DFT results

Q: What does vdW-DF-cx give for VNb$_2$Ta$_3$N$_6$ (No. 174)?
A: The average DOS within approximately ±0.4 eV of the Fermi level is 0.168 states/eV per atom.

Q: What does GGA-PBE give for Ag substituting for Zn in C15 MgZn2 (Fd-3m) (1 in 16) (remark: doubtful: the k-mesh, or the interpolation on it, may be too coarse)?
A: The average DOS within approximately ±0.4 eV of the Fermi level is 0.287 states/eV per atom.

Q: What does GGA-PBE give for a neutral Se$_{\mathrm{W}}$ center (site 2 of 2) in MoW$_2$NbSe$_8$ (No. 25) (24-site supercell)?
A: The average DOS within approximately ±0.4 eV of the Fermi level is 0.470 states/eV per atom.

Task: estimate the GGA-PBE result for Ni$_7$Pt$_5$Fe$_2$Mn$_2$ (No. 3).
Answer: average DOS within approximately ±0.4 eV of the Fermi level 0.881 states/eV per atom, spin polarization around the Fermi energy -18.67 % and largest local spin magnetic moment μ$_{spin}$ 3.385 μ_B

Q: What does r²SCAN+rVV10 give for a neutral Se vacancy in MoOSe (P213) (24-atom cell) (remark: doubtful: the average over energy may be far from the value at the Fermi level itself, and can even change the other way)?
A: The average DOS within approximately ±0.4 eV of the Fermi level is 0.599 states/eV per atom.

Task: estimate the r²SCAN result for a Cr$_{\mathrm{W}}$ center in W$_4$ZrHf (No. 216) (substitution level 1/16).
Answer: average DOS within approximately ±0.4 eV of the Fermi level 0.457 states/eV per atom

Task: estimate the vdW-DF-cx result for a neutral Zr vacancy (site 2 of 2) in HfZr4N5 (C2/m) (30-atom cell).
Answer: average DOS within approximately ±0.4 eV of the Fermi level 0.275 states/eV per atom

Task: estimate the LDA result for a Cl$_{\mathrm{P}}$ center in ThCr2Si2-type Co$_2$LaP$_2$ (doped with 25% chlorine).
Answer: average DOS within approximately ±0.4 eV of the Fermi level 0.839 states/eV per atom

Q: What does r²SCAN give for SrCa (P4/mmm)?
A: The average DOS within approximately ±0.4 eV of the Fermi level is 1.136 states/eV per atom and the ΔE$_{mix}$ vs. Fm$\bar{3}$m Ca and Fm$\bar{3}$m Sr is 15.97 meV per atom.

Q: What does GGA-PBE give for yttrium dicarbide (No. 71) (with +1% equibiaxial strain applied parallel to (100))?
A: The average DOS within approximately ±0.4 eV of the Fermi level is 0.268 states/eV per atom.

Task: estimate the GGA-PBEsol result for Fe$_2$Li$_2$CS (No. 99) (remark: doubtful).
Answer: average DOS within approximately ±0.4 eV of the Fermi level 0.471 states/eV per atom

Task: estimate the GGA-PBEsol result for a Cu$_{\mathrm{Ni}}$ center in nickel trialuminide (No. 187) (doped with 11.1% copper).
Answer: average DOS within approximately ±0.4 eV of the Fermi level 0.429 states/eV per atom

Task: estimate the GGA-PBEsol result for GeSi$_5$C$_5$Sn (No. 156).
Answer: average DOS within approximately ±0.4 eV of the Fermi level 0.159 states/eV per atom

Q: What does GGA-PBEsol give for a P$_{\mathrm{Ge}}$ center in germanium (substitution level 1/32)?
A: The average DOS within approximately ±0.4 eV of the Fermi level is 0.198 states/eV per atom.

Q: What does GGA-PBE give for a Sb$_{\mathrm{Pb}}$ center (site 5 of 5) in SnPb$_7$Pt$_2$ (No. 8) (doped with 14.3% antimony)?
A: The average DOS within approximately ±0.4 eV of the Fermi level is 0.497 states/eV per atom.

Task: estimate the PBE+D3(BJ) result for MoTiS$_4$ (No. 187).
Answer: average DOS within approximately ±0.4 eV of the Fermi level 0.229 states/eV per atom